DFT results

According to r²SCAN, Si (Fd-3m) doped with 1.56 at.% substitutional S (7.7×10²⁰ cm⁻³) (periodic dopants in the neutral charge state, lattice vectors of the r2SCAN-relaxed undoped host, spin-orbit effects omitted) (remark: not checked against measurements; its carriers are neither clearly free nor bound) has a doping-induced valence band edge shift (aligned at the host cores) of -0.096 eV, a fraction of spectral weight preserved at the valence band edge of 96 % and a S contribution to the valence band maximum of 1.6 %.

According to ωB97M-V/SMD//B3LYP-D4, the third transition state in the aqueous cleavage of the Ge-O bond of Ge(OH)3-OGe(OH)3 (a cluster model of GeO2) by HF2⁻ (1 further explicit water, etchant at 1 mol/L, associative path; at this point: Ge-O breaks) has a WBI(Ge–O_leaving) of 0.09, a charge of the central Ge in Knizia's intrinsic atomic orbital scheme of 1.82 e and an intrinsic atomic orbital (IAO) charge of the departing oxygen of -0.86 e.

At the LAK on r²SCAN geometries level, a Zn atom (bonded to 4 O; 3.58 Å from the defect) at interstitial H (charge -1; as a hydroxyl; nearest metals Zn at 2.4 Å, Zn at 2.5 Å, Ga at 2.6 Å, Ga at 2.7 Å and Zn at 2.7 Å) in a-Ga-Zn-O (cation ratio Ga:Zn = 1:1) (remark: such values missed their lab check; a learned potential made the glass; metals trap two of the electrons; includes a lasting rearrangement of the glass) shows a ⁶⁷Zn quadrupole coupling constant (C_Q) of 27.0 MHz.

At the BEEF-vdW on rev-vdW-DF2 geometries level, an ordered monolayer of the amine C6H7N (R-NH2 → RNH2*, R = phenyl) on clean Al(111) (3.63 molecules/nm², 1 per cell) (remark: this kind of calculation missed its lab check; such changes were mostly too negative; a thicker slab binds a little more weakly) shows a WF shift vs. uncoated substrate of -1.78 eV.

At the LAK on r²SCAN geometries level, an In atom (bonded to 6 O; to 5 O without the defect; 2.51 Å from the defect) at interstitial H (charge -1; as a hydroxyl; nearest metals Ga at 2.3 Å, Ga at 2.4 Å, In at 2.5 Å, Ga at 2.6 Å and In at 2.9 Å) in amorphous In-Ga-Zn-O (In:Ga:Zn = 1:2:1) (remark: such values missed their lab check, which had only other elements; a learned potential made the glass; metals trap two of the electrons, and in HSE06 such forms are almost never as stable as charge +1; includes a lasting rearrangement of the glass) shows a QCC C_Q for In-115 of 228 MHz.

According to transition-state theory with Eckart tunneling on PW6B95-D3(BJ)//ωB97X-D3(BJ), the homogeneous gas-phase protolytic reaction between Ta(OH)2F3 and H2O producing Ta(OH)3F2 and HF (remark: the same calculation in ωB97M-V missed its lab check on rates) has a log₁₀ of the rate coefficient in cm³ molecule⁻¹ s⁻¹ at 100 °C in the high-pressure limit of -15.7, a log₁₀ of the rate coefficient in cm³ molecule⁻¹ s⁻¹ at 200 °C in the high-pressure limit of -15.0, a log₁₀ of the rate coefficient in cm³ molecule⁻¹ s⁻¹ at 300 °C in the high-pressure limit of -14.5 and a log₁₀ of the rate coefficient in cm³ molecule⁻¹ s⁻¹ at 400 °C in the high-pressure limit of -14.2.

At the ωB97M-V/SMD//B3LYP-D4 level, the aqueous cleavage of the Si-N bond of Si(OSiH3)2(NH2)-NHSiH3 (a cluster model of silicon oxynitride) by water (helped by NH3) (3 further explicit waters, etchant at 1 mol/L, an alternative to the lowest path found, associative path) (remark: this method missed its lab check; ωB97M-V's Si-N barriers are far below those from measured etch rates) shows an overall free-energy barrier ΔG‡ (25 °C, largest climb from the reactants or any earlier minimum) of 52.9 kJ mol⁻¹.

According to r²SCAN, Mg on Si's site next to vanadium (V, which isn't a vacancy) on Si's site in 4H-SiC [P63mc] (4H polytype, charge 0, Cs symmetry, local vibrational mode: the 2nd highest of 3, mostly of atoms other than the defect's Mg, in a phonon gap) (remark: its lab check passed, but had no case like this; a nearby empty level may soften the modes too much) has a harmonic vibrational wavenumber of 682 cm^-1, a harmonic mode frequency ω (96-site supercell, Brillouin zone sampled at one point) of 711 cm^-1, a harmonic frequency with ²⁶Mg replacing ²⁴Mg at the defect's Mg site of 682 cm^-1 and an ω_harm (one ¹²C → ¹³C, 2.08 Å from defect Mg) of 668 cm^-1.

According to r²SCAN ΔSCF on r²SCAN+rVV10 geometries, a C atom (bonded to 3 H and N; one of 2 alike) of intact adsorbed HNMe2 on β-Si3N4 (10-10) surface without adsorbates (surface concentration Γ = 0.76 nm⁻²) (remark: its lab check passed, but had no case like this; a bond of the surface opens) has a binding energy E_b of the carbon 1s level with respect to the vacuum level of the surface without adsorbates (calibrated to one measured line) of 292.75 eV.

According to HSE06, a N_O-Cu_i pair in alpha-Al2O3 (charge +3, spin 3/2, about C1 symmetry, nucleus: O with 4 Al at 1.90 to 2.12 Å and 1 Cu at 1.91 Å, 2.73 Å from the atom with the most spin) has an isotropic ¹⁷O HFCC of -14.2 MHz, an anisotropic ¹⁷O hyperfine coupling constant b (A∥ = a + 2b) of -10.7 MHz, an oxygen-17 quadrupole coupling constant (QCC) of -3.54 MHz, an electric field gradient asymmetry parameter of 0.68, a Voronoi atomic spin population ρ of 0.170 electrons and a s-orbital spin population in the atom's PAW sphere of 0.006 electrons.

According to transition-state theory on PBEsol, a stepped V(110) surface with a single Mo adatom at a close-packed step (remark: the same calculation in r2SCAN+rVV10 missed its lab check on barriers; the adatom is metastable, as it's lower once it enters or rearranges the surface; the prefactor is assumed, and may be tenfold off; only a scale, as the barrier is under 3 kT) has a push-out rate per path for descending the step at 25 °C of 1.3e+11 s⁻¹, a push-out rate per path for descending the step at 100 °C of 2.2e+11 s⁻¹, a push-out rate per path for descending the step at 250 °C of 4.1e+11 s⁻¹ and a push-out rate per path for descending the step at 400 °C of 5.8e+11 s⁻¹.

At the RPBE//rev-vdW-DF2 level, the reaction TaCp2* + H* → Ta(Cp)* + CpH* on Si-terminated TaSi2(10-12) (remark: the saddle is only one stage's, and another may be higher; the barrier may be far too high, as the path may not begin at the reactant's lowest pose; DFT didn't follow the whole path) shows an activation energy E_a (reference: reactants adsorbed separately) of 1.30 eV.

According to r²SCAN, In diffusion along the Cu(111)/β-Si3N4(0001) coincidence interface (coincidence-site match of 9:1 surface cells, θ = 0°, Si3N4 strain -0.3%, -0.3%) (remark: this method missed its lab check; an idealized interface) has an In–V pair migration energy along [-101] (Cu sites) of 1.44 eV, an In–V pair migration energy along [1-21] (Cu sites) of 1.44 eV, a migration energy of the In interstitial or interstitialcy along [-101] of 1.99 eV and a migration energy of the In interstitial or interstitialcy along [1-21] of 1.99 eV.

According to rev-vdW-DF2, the reaction Al(CH3)* → Al* + CH3* on Al/Ni-terminated NiAl(110) precovered with 5.3 Al(CH3) per nm² (cell cross-section 0.94 nm^2) has an Al-C bond length in the transition state (breaking bond) of 2.87 Å, a magnitude of the TS imaginary frequency with the slab atoms held fixed of 46 cm^-1, a net QTAIM charge on the adsorbate in the transition state of -0.14 e and a ZPE difference between transition state and initial state of -0.03 eV.

At the rev-vdW-DF2 level, the band of the C-C stretch of CH2 bonded to C and Ru (mixed with the C-C stretch of CH3 bonded to C; one mode per cell) at the reacting site after the step Ru(dmbd)(CO)3 → Ru(dmbd)(CO)2* + CO* (dmbd = 2,3-dimethylbutadiene) on bare Mo(110) (1.1 nm² cell) (remark: the product may have lower forms) shows a bond length averaged over the stretching bonds of 1.435 Å.

According to optB88-vdW//rev-vdW-DF2, RhCl2* → RhCl* + Cl* on Al/Rh-terminated RhAl(110) with 7.9 preadsorbed CH per nm² (cell cross-section 1.01 nm^2) (remark: the same calculation in rev-vdW-DF2 missed its lab check on clean surfaces' barriers; the barrier may be too high, as the path starts above the reactants' lowest state; the saddle has no imaginary mode on a rigid slab; the surface itself rearranges; the layer rearranges into a higher form than its reference, and a lower one may exist; the search may have missed a lower arrangement of the layer; the barrier may be too low, as DFT didn't follow the whole path) has a ΔE_TS relative to the clean surface (gas-phase reference for both) of -0.22 eV.

According to DD-RSH-CAM, Hf on Mg's site in MgZn7Se8 [F-43m] (an ordered alloy) has a distance between Hf and its nearest neighbor Se in the +2 charge state of 2.52 Å, a magnitude of the Hf displacement from its lattice site for defect charge +2 of 0.03 Å, a distance between Hf and its nearest neighbor Se in the +1 charge state of 2.56 Å, a magnitude of the Hf displacement from its lattice site for defect charge +1 of 0.01 Å, a distance between Hf and its nearest neighbor Se in the 0 charge state of 2.59 Å and a magnitude of the Hf displacement from its lattice site for defect charge 0 of 0.02 Å.

At the rev-vdW-DF2 level, an ordered monolayer of the thiol C18H38S (R-SH → RS* + ½ H2, R = octadecyl) on uncovered β-Mo2N (001) surface (5.54 molecules/nm², 1 per cell) (remark: this kind of calculation missed its lab check; r2SCAN+rVV10's magnetism here may be an artefact; such changes were mostly too negative) shows a WF shift vs. uncoated substrate of -0.72 eV.

According to LAK on r²SCAN geometries, a Zn atom (bonded to 4 O; 3.39 Å from the defect) at interstitial H (charge -1; as H on metal; nearest metals Zn at 1.6 Å, In at 2.2 Å, Zn at 2.4 Å, Zn at 3.1 Å and In at 3.3 Å) in a-In-Zn-O (cation ratio In:Zn = 1:2) (remark: such values missed their lab check; a learned potential made the glass; usually not the lowest form at this charge) has a ⁶⁷Zn quadrupole coupling constant (C_Q) of 18.4 MHz.

At the r²SCAN level, a B_Ga-Ca_Ga pair in wurtzite GaN (charge 0, Cs symmetry, local vibrational mode: the 3rd highest of 9, mostly of atoms other than the defect's B) shows a harmonic vibrational wavenumber of 838 cm^-1 and a harmonic LVM frequency for ¹⁰B instead of ¹¹B at the defect B site of 840 cm^-1.

According to HSE06-D3(BJ)//r²SCAN+rVV10, the reaction La* + 3 HCl(g) + NH3(g) → La vacancy holding 3 H + LaCl3(NH3)(g) at a top La atom (originally bonded to 6 O) on bare hexagonal La2O3(0001) (1.20 nm² cell) (remark: not checked against measurements; the last uptake includes an O atom's return to its site) has a total reaction energy per atom removed of -2.24 eV.

At the RPBE on r²SCAN geometries level, Pt_i migration in hexagonal TiB2 [P6/mmm] (remark: not checked against measurements) shows a barrier to migration parallel to the (001) plane of 2.27 eV, an activation energy for migration in three dimensions of 3.10 eV, a true interstitial energy above the ground-state configuration on a host lattice site of 1.81 eV and a diffusion barrier between interstitial sites, excluding paths that rest on a host atom's site of 0.46 eV.

According to r²SCAN, an O atom (bonded to 1 In and 2 Ga; 2.66 Å from the defect) at an O vacancy (charge +2; the missing O was bonded to 1 In, 1 Ga and 1 Zn; nearest metals Ga at 2.4 Å, Zn at 2.6 Å, In at 2.6 Å, Ga at 2.8 Å and Ga at 2.9 Å) in amorphous In-Ga-Zn-O (In:Ga:Zn = 1:4:1) (remark: such values missed their lab check; a learned potential made the glass) has a NQCC C_Q for ¹⁷O of 5.41 MHz and a quadrupolar asymmetry parameter η_Q of 0.39.

According to r²SCAN on HSE06 geometries, a Be_Al-Ti_Al pair in wurtzite AlN [P6_3mc] (charge -1, spin 1/2, about Cs symmetry, nucleus: Al with 4 N at 1.88 to 1.90 Å, 2.94 Å from the atom with the most spin, mean of 2 alike) has a Voronoi atomic spin population ρ of 0.006 electrons.